gas-phase ion-pair formation e⁻ + SiCpMe2 → SiCpMe⁺ + CH3⁻ + e⁻; B2GP-PLYP-D3(BJ)//ωB97X-D3(BJ) (remark: not checked against measurements); 0 K thermochemical threshold energy 9.29 eV
TiN(111) with a full monolayer of O at the next-layer N lattice sites and 1/3 ML H bonded to O, reaction OH* + H2 → H* + H2O, simulation cell cross-section 0.93 nm²; optB88-vdW//r²SCAN+rVV10 (remark: r2SCAN+rVV10 missed its lab check on barriers); ETS − EIS, with the adsorbed state as initial state (IS) 2.71 eV; transition-state energy relative to the separated reactants 2.60 eV
cubic Y2O3 (No. 206), Cl dopant on an O site; DD-RSH-CAM (remark: a lower state may be missing; this method missed its lab check on levels); ZPL (h⁺ capture at q = 0) 5.91 eV; Franck–Condon relaxation energy on hole trapping by the 0 charge state 1.18 eV; ⟨ħω⟩ (h⁺ capture, initial q = 0) 54 meV; Huang–Rhys factor S (lower bound, hole capture, q = 0) 21.9; classical nonradiative hole-trapping barrier (defect charge 0 before capture) 4.74 eV; PL peak position for radiative hole capture by the 0 charge state 4.73 eV
the reaction Mo(N(CH3)2)4(g) + 0.3429 CH3CH2I(g) + 4/5 H2(g) → Mo(s) + 24/7 HN(CH3)2(g) + 0.3429 CH2CHI(g) + 2/7 C2H6(g) + 4/7 HCN(g); ωB97M(2) with measured sublimation enthalpies (remark: the same calculation in ωB97M-V missed its lab check); reaction enthalpy ΔH at T = 298 K -0.78 eV
surface reaction cyclo[C(CHCH2)CHCHCHCH](ads) → cyclo[C(CHCH)CHCHCHCH](ads) + H(ads) on Co(0001); RPBE//rev-vdW-DF2; transition-state energy relative to the adsorbed reactant 0.65 eV
bromine atom replacing sulfur in a free-standing 1T-PtS2 monolayer; r²SCAN+rVV10 (remark: not checked against measurements); ΔHf for q = 0 with solid Br and α-S as reservoirs 0.93 eV
aqueous half-reaction [Cu(C3H10N2)(H2O)3]²⁺ + e⁻ ⇌ [Cu(C3H10N2)(H2O)]⁺ + 2 H2O, ligand, in any protonation state: 1,3-diaminopropane; ωB97M-V/SMD//B3LYP-D4 with 12 explicit outer waters (remark: the method's mean absolute error on like measurements is 0.19 V); E° vs SHE -0.16 V
oxygen in-diffusion at Ir(111), most weakly bound atom of a 10.3 atoms/nm² O adlayer (6 per cell), the rest remaining adsorbed, from its most stable subsurface site within 2.15 Å of the surface to its most stable site at a depth of 2.15–4.3 Å; r²SCAN+rVV10 + harmonic transition-state theory on rescaled rev-vdW-DF2 geometries and vibrations (remark: not checked against measurements); log₁₀(k/s⁻¹) at 200 °C -20.9; log₁₀(k/s⁻¹) at 300 °C -15.0; log₁₀(k/s⁻¹) at 400 °C -10.8